| Compound | Symmetry | System | Method | Result |
|---|---|---|---|---|
| NbPtS3Te | No. 6 | - | r2SCAN+D3(BJ) | electronic DOS in a window of about ±0.4 eV centered on the Fermi energy 0.361 states/eV per atom; Voigt–Reuss–Hill shear modulus 31.86 GPa; modulus of elasticity (Hill average) 79.66 GPa; VRH Poisson's ratio 0.250 |
| ScMn2Ga4 | No. 139 | point defect Hf_{Sc}, 1 out of 4 | SCAN+rVV10 | electronic DOS in a window of about ±0.4 eV centered on the Fermi energy 0.500 states/eV per atom; spin polarisation of the electronic states near the Fermi level -13.12 %; net spin magnetization integrated over the cell 19.6 μ_B; maximum local spin moment 2.844 μ_B |
| Ba4Ge2O | P21/m | Pb substituting for Ge (site 1 of 2), 1 in 8 | HSE12s | electronic DOS in a window of about ±0.4 eV centered on the Fermi energy 0.247 states/eV per atom |
| TaW | No. 2 | point defect Mo_{Ta} (site 3 of 4), 1 out of 16 | PBEsol | electronic DOS in a window of about ±0.4 eV centered on the Fermi energy 0.648 states/eV per atom |
| TiSi2 | No. 15 | point defect Nb_{Ti}, 1 out of 10 | MS-PBEl | electronic DOS in a window of about ±0.4 eV centered on the Fermi energy 0.292 states/eV per atom |
| ordered Zr0.5Ti0.5Ta6W | No. 202 | - | SCAN+rVV10 | electronic DOS in a window of about ±0.4 eV centered on the Fermi energy 0.948 states/eV per atom; enthalpy of mixing ΔH_mix from the Pm-3 end members TiTa6W and ZrTa6W -9.458 meV/atom |
| rock-salt TaC | No. 225 | - | HSE12 | electronic DOS in a window of about ±0.4 eV centered on the Fermi energy 0.254 states/eV per atom |
| Co3GaC | No. 221 | point defect B_{C}, 1 out of 7 | PBEsol | electronic DOS in a window of about ±0.4 eV centered on the Fermi energy 0.771 states/eV per atom |